Simulation summary

We ran DFT-HSE06 on cubic YPtPdIn [F-43m] and found that its density of states within about 0.2 eV of the Fermi energy is 0.399 states/eV per atom, its average v_F is 8.370 10⁵ m/s, its isotropic shear modulus μ (Hill approximation) is 31.99 GPa, its isotropic Young's modulus in the Voigt–Reuss–Hill (VRH) scheme is 88.15 GPa, its C11 is 152.3 GPa and its C12 is 104.1 GPa.
When orthorhombic molybdenum monoboride (+2.4% (100) biaxial strain) is calculated with DFT-HSE06 (remark: without LO-TO splitting), the highest-frequency Γ mode without LO–TO splitting is 639 cm-1.